According to r2SCAN-D4/SMD//B3LYP-D4, the wet-chemical oxidation of the Si-H bond in a SiH(SiH₃)₂-H cluster representing silicon by aqueous HO₂⁻ (4 further explicit waters, etchant at 1 mol/L, multistep oxidation) (remark: this method missed its lab check; the change with temperature is unreliable) has a log10 k (Eyring, per bond, k in s⁻¹, 80 °C, 1 M etchant) of 5.3.
According to r2SCAN+rVV10, F₂ adsorbed at a hydroxylated wurtzite ZnO(0001) surface bearing 5.6 OH in bridging sites per nm² (coverage 0.92 per nm², reacted: split into 2 × F (on Zn), 1 F-F bond opened) (remark: a self-trapped state could be lower; the gap nearly closes, so it's sensitive to the cell and method; the slab has an unscreened polarization field) has an Ec^nl contribution to E_ads of -0.14 eV.
According to binary-encounter-Bethe (BEB) theory on G0W0 levels//ωB97X-D3(BJ), gaseous ZnCl(hfac) (name: chloro(hexafluoroacetylacetonato)zinc) (remark: not checked against measurements) has an electron-impact total ionization cross section (TICS) at 12 eV of 0.212 Å², an electron-impact total ionization cross section (TICS) at 15 eV of 1.41 Å², an electron-impact total ionization cross section (TICS) at 20 eV of 4.59 Å², an electron-impact total ionization cross section (TICS) at 30 eV of 11.3 Å², an electron-impact total ionization cross section (TICS) at 50 eV of 18.8 Å² and an electron-impact total ionization cross section (TICS) at 70 eV of 21.7 Å².
At the HSE06 hybrid DFT level, missing O atom with N added, near the boundary of amorphous HfO₂ on amorphous SiO₂ (model 2) (0.3 Å into the amorphous HfO2 from interface 1) (remark: one site in one model; a metastable level; a nearby site is lower; a lower state of another sort isn't counted; this method missed its lab check) shows an Et − Ev (+3/+2), a-HfO₂ of 1.14 eV.
At the rev-vdW-DF2 level, SiH3SiH2 adsorbed on Si-terminated tetragonal MoSi2(112) precovered with 4.8 Cl per nm² (1.24 nm² cell) (remark: this method missed its lab check on clean surfaces; the surface itself rearranges; the layer rearranges into a higher form than its reference, and a lower one may exist) shows an energy of formation from SiH₄(g) and H₂(g) of -0.35 eV and a coverage-induced change in adsorption energy from the clean surface (positive if weaker) of 0.56 eV.
According to r2SCAN meta-GGA, the Mo-decorated Σ9 (114)[11̄0] symmetric tilt grain boundary in bcc W (substituting for W, 1.17 solute atoms per nm²) has a shortest Mo-W contact of 2.66 Å, a net atomic charge of the Mo solute from Bader analysis of 0.42 e and a dilation normal to the GB plane relative to the clean GB of 0.00 Å.
According to DFT (PBEsol), the band of the O-H stretch of weakly hydrogen-bonded OH bonded to three Mg (2 modes per cell) at the reacting site after the step O-H* + Hf(NMe2)4 → O-Hf(NMe2)3* + HNMe2 on (111) surface of MgO, hydroxylated with 13.1 bridging OH per nm² (0.9 nm² cell) (remark: such values missed their lab check in r2SCAN+rVV10; the product may have lower forms) has a harmonic vibrational frequency (intensity-weighted average) of 3766 cm⁻¹.
At the ωB97M-V/C-PCM//B3LYP-D4 level, the scission of the Si-N bond of SiF₃-NHSiH₃ (a Si3N4 model cluster) by HF₂⁻ in aqueous solution (1 further explicit water, etchant at 1 mol/L, associative path) (remark: this method missed its lab check; the change with temperature is unreliable; with so few waters the barrier may be far off; ωB97M-V's Si-N barriers are far below those from measured etch rates) shows a log10 k (Eyring, per bond, k in s⁻¹, 80 °C, 1 M etchant) of 7.3.
At the ωB97M-V//ωB97X-D3(BJ) level, the gas-phase dissociative electron attachment e⁻ + NbF5(NHMe2) → NbF4(NHMe2)⁻ + F (remark: not checked against measurements; a ground state's spin is unsure) shows a 0 K thermochemical limit for the reaction of 4.78 eV.
At the r2SCAN+rVV10 on rev-vdW-DF2 geometries level, an ordered monolayer of the alcohol C18H38O (R-OH → RO* + ½ H2, R = octadecyl) on pristine Co(0001) (4.76 molecules per nm², 1 per cell) (remark: not checked against measurements) shows a per-molecule reaction energy ΔEr (from the uncoated surface and gaseous reactant, ΔEr < 0 favorable) of -2.46 eV and a substrate workfunction (WF) before SAM deposition of 5.12 eV.
According to DD-RSH-CAM, Mn substituting for Ge (MnGe) in cristobalite-like germanium diselenide (I4̄2d, #122) (remark: this method missed its lab check on levels) has a ZPL energy for electron capture by the -1 charge state of 1.66 eV, an E_rel (e⁻ capture at q = -1) of 0.15 eV, a mean phonon energy Eph for capture of an electron by the -1 charge state of 29 meV, a lower-bound Huang-Rhys factor for capture of an electron by the defect with charge -1 of 5.1, a classical barrier for nonradiative electron capture in the -1 charge state of 3.91 eV and a peak emission energy Eem for electron capture at charge -1 (if radiative) of 1.52 eV.
At the RPBE//rev-vdW-DF2 level, the reaction SiH3CH3* → CH3* + SiH3* on Si-terminated PtSi(011) (axes b < a < c) precovered with 17.7 Pt per nm² (1.58 nm² cell) (remark: only an estimate, as no saddle converged; it binds differently on the clean surface) shows a change in apparent activation energy relative to the clean surface, both measured from the gas phase of -0.56 eV.
At the RPBE//r2SCAN+rVV10 level, the etch step (*Si)(*SiH)2SiBr + HCl(g) → (*Si)(*SiH)SiBrCl + *SiH2 (HCl breaking the Si-Si chain bond) on H-terminated Si(110) (one H per surface Si atom) (1.25 nm² cell) (remark: not checked against measurements) shows an initial-state adsorption energy Ead (negative for binding) of -0.01 eV and an energy change on forming the product from the separated reactants of 1.64 eV.
According to LAK on r2SCAN geometries, an O atom (neighbours In at 2.03 Å (which has 4 O), In at 2.18 Å (5 O), In at 2.20 Å (5 O); 2.93 Å from the defect) at an O vacancy (charge +1; the missing O was bonded to 2 In and 1 Ga; nearest metals Ga at 1.7 Å, In at 2.3 Å, In at 2.4 Å, In at 3.1 Å and Ga at 3.5 Å) in amorphous In-Ga oxide (In:Ga = 3:1) (remark: a learned potential made the glass; this form is never the stable one in HSE06) has an integrated s spin density within the atom's PAW sphere of 0.004 electrons and an α minus β p-electron population in the atom's PAW sphere of 0.057 electrons.
According to r2SCAN meta-GGA, La substituting for Hf paired with C substituting for O (LaHf–CO) in monoclinic hafnium oxide (P2₁/c, #14) (in its lowest form at each charge) (remark: the supercell may bias an open shell's anisotropy; not checked against measurements) has a strain derivative of the defect formation energy, dE_f/dε, for biaxial tension in the (001) plane, q = -2, EF at the VBM of -415 meV/% and a strain coefficient of the formation energy for uniaxial stress along [100], tension positive, charge state q = -2, EF = VBM of -187 meV/%.
According to HSE06 hybrid DFT, a Si dangling bond (backed by two O and one Si) with Al in place of the Si near the interface of SiO2 on Si(001) (model 2) (0.9 Å into the amorphous SiO2 from interface 1) (remark: one site in one model; one charge is only metastable; the defect moves or rebonds away from this site; the carrier is trapped on other atoms nearby; this method missed its lab check) has an Et − Ev (-1/-2), Si of 1.41 eV.
According to RPBE ΔSCF on r2SCAN+rVV10 geometries, a surface Ta atom (bonded to H and 10 Ta, and to Si of the adsorbate; 0.1 Å above the adsorbate-free surface's top heavy atom; one of 2 alike) beside the adsorbed product of the step SiH2Cl2 → SiH2Cl* + Cl* on pristine Ta(110) (coverage 0.81 per nm²) (remark: its lab check passed, but had no case like this; the product may have lower forms) has a Ta 4f7/2 binding energy (referenced to the Fermi level, calibrated to one measured line) of 21.82 eV and a Ta 4f7/2 binding energy shift relative to the substrate peak of 0.26 eV.
At the r2SCAN+rVV10 level, one N2 molecule in amorphous phase of LaAlO₃ (at one cell's bottleneck, in a ring of 5 Al and 5 O atoms, centred 1.68 Å from the nearest atom of the undisturbed glass, closest contact N to O 2.39 Å, at the transition state) (remark: a learned potential made the glass; bonds of the glass change) shows a QTAIM charge of the molecule of -0.20 e, a separation of the bonded atoms in the molecule of 1.120 Å, a max. glass-atom displacement of 0.97 Å and a glass deformation energy E_def of 0.82 eV.
At the r2SCAN ΔSCF level, Sc substituting for Al paired with Hf substituting for Al (ScAl–HfAl) in wurtzite aluminum nitride (charge +1, atom: Sc with 5 N at 2.02 to 2.81 Å, part of the defect) (remark: such values missed their lab check, which had only other elements) shows a Sc 2p binding energy minus that of scandium substituting for aluminum in charge state 0 of 0.51 eV, a Sc 2p initial-state CLS vs. Sc_Al (q = 0) of 0.53 eV and a final-state relaxation contribution to the Sc 2p BE shift (reference: Sc on the Al sublattice at charge 0) of -0.02 eV.
According to RPBE//rev-vdW-DF2, the reaction IrF6* → IrF5* + F* on Al/Ir-terminated IrAl(110) precovered with 3.9 Al per nm² (1.02 nm² cell) (remark: only an estimate, as no saddle converged; the top lies below the separated reactants or products) has an Ea,app (from the gas-phase reactant) of -6.86 eV.
According to CCSD(T)//ωB97X-D3(BJ), the gas-phase abstraction SiCl(CH3)3 + GeH3 → Si(CH3)3 + GeH3Cl has an enthalpy of reaction at 298 K of 84.6 kJ/mol.
According to optB86b-vdW on r2SCAN geometries, Sn substituting for B (SnB) in zirconium diboride (P6/mmm, #191) (rich limits set by the pure elements or spontaneous vacancies, ignoring other compounds) (remark: not checked against measurements; may not be converged with the cell's size) has a dissolution energy of Sn from bulk Sn (Zr-rich) of 5.26 eV and a dissolution energy of Sn from bulk Sn (B-rich) of 6.83 eV.
At the HSE06 on r2SCAN geometries level, a Ga atom (bonded to 4 O; 3.77 Å from the defect) at an O vacancy (charge +2; the missing O was bonded to 2 Ga and 2 Zn; nearest metals Ga at 1.8 Å, Ga at 2.0 Å, Zn at 2.1 Å, Zn at 2.6 Å and Zn at 3.4 Å) in amorphous Ga-Zn oxide (Ga:Zn = 1:1) (remark: such values missed their lab check; a learned potential made the glass) shows a ⁷¹Ga quadrupolar coupling constant C_Q of 15.6 MHz.
According to RPBE ΔSCF on r2SCAN+rVV10 geometries, a C atom (bonded to H, 2 C and Zr) of intact adsorbed ZrCp(NMe2)3 on bare CoSi2(111), ending in a Si-Co-Si trilayer (coverage 0.91 per nm²) (remark: its lab check passed, but had no case like this; partly dissociated, with a bond stretched by over 18%; a charge-transfer final state, so the main line may lie higher) has a C 1s binding energy (referenced to the Fermi level, calibrated to one measured line) of 283.94 eV.